First-principles data

Crystal & Case & Functional & Remark & Energy of the initial state relative to the neutral site alone and HCl in the gas [eV] & Energy of the transition state relative to the neutral site alone and HCl in the gas [eV] & Energy of the final state relative to the neutral site alone and HCl in the gas [eV] \\
\hline
intact Ga-O bond near the interface of amorphous SiO$_{2}$ on (-201) β-Ga$_{2}$O$_{3}$ & 0.0 Å into the β-Ga2O3 from interface 1, total charge 0, reaction: Ga-O + HCl → Ga-Cl + H-O & r²SCAN & one path at one site in one model; the bonds that change differ from those named; not checked against measurements & 0.40 & 1.81 & 0.22 \\